Formula; System; Theory; Remark; Intensity-weighted band center in the harmonic approximation [cm^-1]
α-cristobalite SiO2(101) with 4.9 single silanols per nm²; "band of the bend of OH bonded to Si (mixed with the Si-O stretch of OH bonded to Si; the 3rd highest in wavenumber of 3 such; 2 modes per cell) at the reacting site before the step Sn-O-H* + HfCl4 → Sn-O-HfCl3* + HCl (earlier: SnCl4 binds at O-H and loses Cl as HCl, then H2O replaces the grafted group's Cl with OH, releasing HCl (three times)), 1.6 nm² cell"; r2SCAN+rVV10; such values missed their lab check in r2SCAN+rVV10; 881